formula  system  method  remark  result
short-circuited Al(111)/wurtzite Al0.67Sc0.33N(0001)/Al(111) capacitor  8 cation planes thick, ordered alloy with zigzag chains of the rarer cation, fcc Al strained to fit the film, abrupt single-domain model  PBEsol on r2SCAN+rVV10 geometries  the same calculation in r2SCAN+rVV10 missed its lab check; an electrode reconstructed; includes any change in the interface's bonding  Δφ_Bn on switching P from pointing toward the electrode to pointing away from it -0.13 eV
a shorted capacitor of polar (Pca21) HfO2 (001) between Co-ended CoSi2(001) electrodes  8 cation planes thick, fluorite-type CoSi2 strained to fit the film, abrupt single-domain model, polarization counted from cubic fluorite  PBEsol on r2SCAN+rVV10 geometries  the same calculation in r2SCAN+rVV10 missed its lab check; the electrode is strained by up to 5.6%; includes any change in the interface's bonding  Δφ_Bn on switching P from pointing toward the electrode to pointing away from it -1.12 eV
WZ ZnO(0001) between (0001)-oriented ruthenium plates with no voltage across them  8 cation planes thick, hcp Ru strained to fit the film, abrupt single-domain model  RPBE on r2SCAN+rVV10 geometries  the same calculation in r2SCAN+rVV10 missed its lab check; carriers spilled into the film in r2SCAN+rVV10, so barriers and fields reflect a pinned band edge, not the interface; includes any change in the interface's bonding  Δφ_Bn on switching P from pointing toward the electrode to pointing away from it -0.96 eV
short-circuited Al(001)/wurtzite AlN(0001)/Al(001) capacitor  8 cation planes thick, fcc Al strained to fit the film, abrupt single-domain model  TASK on r2SCAN+rVV10 geometries  the same calculation in r2SCAN+rVV10 missed its lab check; an electrode reconstructed; includes any change in the interface's bonding  Δφ_Bn on switching P from pointing toward the electrode to pointing away from it -0.10 eV
short-circuited Nb(110)/wurtzite AlN(0001)/Nb(110) capacitor  8 cation planes thick, bcc Nb strained to fit the film, abrupt single-domain model  PBEsol with a finer k-mesh on r2SCAN+rVV10 geometries  the same calculation in r2SCAN+rVV10 missed its lab check; includes any change in the interface's bonding  Δφ_Bn on switching P from pointing toward the electrode to pointing away from it -0.47 eV
a shorted capacitor of polar (Pca21) Hf0.5Zr0.5O2 (001) between Si-ended CoSi2(001) electrodes  10 cation planes thick, ordered alloy, fluorite-type CoSi2 strained to fit the film, abrupt single-domain model, polarization counted from cubic fluorite  r2SCAN+rVV10  this method missed its lab check; the electrode is strained by up to 5.1%; includes any change in the interface's bonding  Δφ_Bn on switching P from pointing toward the electrode to pointing away from it 0.05 eV; Δφ_Bn on switching P from pointing toward the electrode to pointing away from it, scaled to the thick-film limit 0.05 eV; effective screening length 0.004 Å
short-circuited SrRuO3/PbTiO3/SrRuO3 (001) capacitor with a tetragonal P4mm film and SrO-terminated electrodes  21 cation planes thick, ending in TiO2, cubic perovskite SrRuO3 strained to fit the film, abrupt single-domain model  PBEsol with a finer k-mesh on r2SCAN+rVV10 geometries  the same calculation in r2SCAN+rVV10 missed its lab check; sensitive to spin; carriers spilled into the film in r2SCAN+rVV10, so barriers and fields reflect a pinned band edge, not the interface; includes any change in the interface's bonding  Δφ_Bn on switching P from pointing toward the electrode to pointing away from it 1.38 eV
orthorhombic (Pca2_1) HfO2(001) ferroelectric capacitor with Hf(0001) electrodes at zero bias  8 cation planes thick, hcp Hf strained to fit the film, abrupt single-domain model, polarization counted from cubic fluorite  PBEsol on r2SCAN+rVV10 geometries  the same calculation in r2SCAN+rVV10 missed its lab check; the electrode is strained by up to 5.6%; includes any change in the interface's bonding  Δφ_Bn on switching P from pointing toward the electrode to pointing away from it -0.41 eV